Computed values

rhombohedral Ti2Hf5C7 (No. 160) / HSE06 / calculated minimum direct band gap: 1.368 eV